Simulation summary

| Compound | Space group | System | Method | Remark | Result |
|---|---|---|---|---|---|
| TaNbMoRh | #216 | - | rev-vdW-DF2 | - | D(E) averaged from about 0.4 eV below to about 0.4 eV above E$_{F}$ 0.919 states/eV per atom |
| GaAlNAs | #17 | - | GGA-PBEsol | - | formation energy per atom -0.36 eV/atom |
| HfTaC$_{2}$ | #166 | neutral point defect V$_{\mathrm{Ta}}$, 28-atom supercell, elemental reference states | r²SCAN | - | defect formation enthalpy ΔH$_{f}$ 6.04 eV |
| AuAl | P4/nmm | (001) surface, 10.5 Å film | vdW-DF-cx | doubtful: it includes the strain energy of another functional's geometry | E$_{surf}$ 1.36 J/m² |